Computed values

DFT-HSE06 run on ZrPd2O6 (space group P-31m) finished: calculated band gap = 2.89 eV
DFT-r2SCAN run on CuMoO4-III (space group P-1) (remark: not the ground state) finished: calculated band gap = 0.72 eV
HISS+SOC run on Hf₂Pd₃Au₄ intermetallic (space group No. 12) finished: calculated band gap = 0.00 eV
DFT-r2SCAN run on ZnCu₂Ca₂O₂S₂ (space group No. 139), +1.5% (100) biaxial strain finished: calculated band gap = 1.14 eV
DFT-HSE06 run on Ti₄S₂Te₃Se₃ (space group No. 6) finished: calculated band gap = 0.55 eV
GLLB-SC run on Mg2CuScSe4 (space group I-4), at 6 GPa finished: calculated band gap = 3.93 eV
LDA+U run on rock-salt ZnO (space group Fm-3m) finished: calculated band gap = 2.96 eV [measured: ZnO (adamantine, P63mc): band gap 3.3 eV (300 K)]
DFT-r2SCAN run on C₁₆H₄Cl₄N₄ (space group No. 2), 1.5 GPa finished: calculated band gap = 1.71 eV
DFT-HSE06 run on LiGaSnSe₄ (lithium gallium tin selenide) (space group No. 82) finished: calculated band gap = 2.47 eV
DFT (LDA) run on Si (space group No. 63) finished: calculated band gap = 0.00 eV [measured: Si (cubic, Fd-3m): band gap 1.11 eV]
HSE06+D3(BJ) run on Ga4TeSe3 (space group Cm), +2.4% uniaxial strain along [010], other dimensions held finished: calculated band gap = 1.35 eV
LAK run on CTe2 (space group P42/mnm) finished: calculated band gap = 1.15 eV